DFT-PBEsol run on Ta (Im-3m), (110) surface, 7.0 Å film finished: average distance from each atom to its closest neighbor = 2.784 angstrom, z_max − z_min of the slab's atomic positions = 4.497 angstrom, shortest interatomic distance = 2.784 angstrom
DFT-PBEsol run on LiAgF2(10-10) slab (R-3m), d_slab = 4.3 Å finished: average distance from each atom to its closest neighbor = 1.892 angstrom, z_max − z_min of the slab's atomic positions = 3.391 angstrom, shortest interatomic distance = 1.729 angstrom
DFT-PBE run on MgO(110) slab, d_slab = 13.5 Å finished: average distance from each atom to its closest neighbor = 2.077 angstrom, z_max − z_min of the slab's atomic positions = 11.94 angstrom, shortest interatomic distance = 2.019 angstrom
DFT-PBEsol run on NiSi(001) slab (Pmmn), d_slab = 9.4 Å finished: average distance from each atom to its closest neighbor = 2.337 angstrom, z_max − z_min of the slab's atomic positions = 7.870 angstrom, shortest interatomic distance = 2.336 angstrom
DFT-PBE run on Ni2GeSi(010) slab (P21/m), d_slab = 6.8 Å finished: average distance from each atom to its closest neighbor = 2.287 angstrom, z_max − z_min of the slab's atomic positions = 5.302 angstrom, shortest interatomic distance = 2.255 angstrom
DFT-PBE run on wurtzite AlAs (P63mc), (10-10) surface, 10.5 Å film finished: average distance from each atom to its closest neighbor = 2.442 angstrom, z_max − z_min of the slab's atomic positions = 8.690 angstrom, shortest interatomic distance = 2.376 angstrom
DFT-PBE run on CoPdAs (Pnma), (010) surface, 3.7 Å film finished: average distance from each atom to its closest neighbor = 2.380 angstrom, z_max − z_min of the slab's atomic positions = 2.067 angstrom, shortest interatomic distance = 2.307 angstrom
DFT-PBEsol run on Co2Ni2Cu, thin film exposing the (001) face, ~12 Å thick, indexed on the ordered crystal's axes, outermost Co replaced by Pt finished: average distance from each atom to its closest neighbor = 2.444 angstrom, thickness d from the bottommost to the topmost atom = 11.52 angstrom, substituent–host nearest-neighbor distance in the film = 2.528 angstrom
DFT-PBEsol run on TlInS2-III(11-20) slab, d_slab = 9.6 Å finished: average distance from each atom to its closest neighbor = 2.637 angstrom, z_max − z_min of the slab's atomic positions = 8.053 angstrom, shortest interatomic distance = 2.442 angstrom
DFT-PBE run on MgNiF4(100) slab (Cmmm), d_slab = 9.9 Å finished: average distance from each atom to its closest neighbor = 1.979 angstrom, z_max − z_min of the slab's atomic positions = 9.137 angstrom, shortest interatomic distance = 1.919 angstrom
DFT-PBE run on wurtzite CdSe (P63mc), (10-10) surface, 7.6 Å film finished: average distance from each atom to its closest neighbor = 2.602 angstrom, z_max − z_min of the slab's atomic positions = 5.591 angstrom, shortest interatomic distance = 2.559 angstrom
DFT-PBEsol run on BaSi2, (11-20) film, about 10 Å thick, with Ca for the outermost Ba finished: average distance from each atom to its closest neighbor = 2.719 angstrom, thickness d from the bottommost to the topmost atom = 8.360 angstrom, substituent–host nearest-neighbor distance in the film = 3.401 angstrom
DFT-PBEsol run on Ag(001) slab, d_slab = 18.2 Å finished: average distance from each atom to its closest neighbor = 2.851 angstrom, z_max − z_min of the slab's atomic positions = 16.16 angstrom, shortest interatomic distance = 2.835 angstrom
DFT-PBE run on PdNiSi2 (Pmn21), (100) surface, 3.4 Å film finished: average distance from each atom to its closest neighbor = 2.237 angstrom, z_max − z_min of the slab's atomic positions = 1.938 angstrom, shortest interatomic distance = 2.189 angstrom
DFT-PBEsol run on CrZnTe2(11-20) slab (R-3m), d_slab = 3.9 Å (remark: not the ground state) finished: average distance from each atom to its closest neighbor = 2.586 angstrom, z_max − z_min of the slab's atomic positions = 2.474 angstrom, shortest interatomic distance = 2.562 angstrom
DFT-PBEsol run on In2GaP3(100) slab (I-4m2), d_slab = 10.1 Å finished: average distance from each atom to its closest neighbor = 2.442 angstrom, z_max − z_min of the slab's atomic positions = 8.685 angstrom, shortest interatomic distance = 2.332 angstrom